Computed values

A neutral Si vacancy in Ir2PdSi2 (P4/mbm) (40-atom cell) was studied in DFT (PBEsol), where its density of states within about 0.4 eV of the Fermi energy equals 0.396 states/eV per atom.